Computed values

Within r2SCAN+U, ScCr2VO6 [R3] is found to have a specific heat capacity at constant volume c_V (T = 298 K) of 0.618 J/g·K.

GaNb3P6O24 [R3] was studied in r2SCAN, where its specific heat capacity at constant volume c_V (T = 298 K) equals 0.591 J/g·K.